Calculations on LaIr3B2 (space group P6/mmm, no. 191) with LAK yield a density of states within about 0.4 eV of the Fermi level of 0.331 states/eV per atom.
With optB88-vdW, we obtain for Hf3Ni2Si3 (space group Cmcm, no. 63) a density of states within about 0.4 eV of the Fermi level of 0.500 states/eV per atom.
Calculations on a neutral Sn vacancy in ordered Sn0.25Si0.25Ge0.5 (space group R3m, no. 160) (supercell of 28 atoms) with PBE yield a density of states within about 0.4 eV of the Fermi level of 0.245 states/eV per atom.
With PBEsol, we obtain for Ni2Ge (space group Pnma, no. 62) a density of states within about 0.4 eV of the Fermi level of 0.496 states/eV per atom.
Calculations on Fe3NiSb7As (space group Pm, no. 6) with PBE yield a density of states within about 0.4 eV of the Fermi level of 0.463 states/eV per atom, a spin polarisation near the Fermi level of -22.92 %, a largest spin moment on one atom of 0.941 μB and an energy of mixing from Fe3NiSb8 and Fe3NiAs8 in the P2/m structure of 17.49 meV/atom.
With PBEsol, we obtain for a 2D slab of ordered NbWS2Te1.5Se0.5 (remark: doubtful) a density of states within about 0.4 eV of the Fermi level of 0.533 states/eV per atom.
Calculations on a neutral Hf antisite on the Ta site in HfTa2NbC4 (space group C2/m, no. 12) (supercell of 32 atoms) with PBEsol yield a density of states within about 0.4 eV of the Fermi level of 0.292 states/eV per atom.
Calculations on Al incorporated on the Ge sublattice in GeSi3C3Sn (space group P3m1, no. 156) (1 of 4 replaced) with PBEsol yield a density of states within about 0.4 eV of the Fermi level of 0.166 states/eV per atom.
With TPSS, we obtain for fluorite-type CoSi2 (space group Fm-3m, no. 225) a density of states within about 0.4 eV of the Fermi level of 0.346 states/eV per atom.
With PBEsol, we obtain for ordered Mo0.5W0.5O2 (space group Pc, no. 7) a density of states within about 0.4 eV of the Fermi level of 0.223 states/eV per atom.
Calculations on HfZr2CN2 (space group P3m1, no. 156) with rev-vdW-DF2 yield a density of states within about 0.4 eV of the Fermi level of 0.298 states/eV per atom.
With PBE+D3(BJ), we obtain for a neutral S vacancy in PtSSe (space group P21/m) (24-atom cell) (remark: doubtful: the average over energy may be far from the value at the Fermi level itself, and can even change the other way) a density of states within about 0.4 eV of the Fermi level of 0.267 states/eV per atom.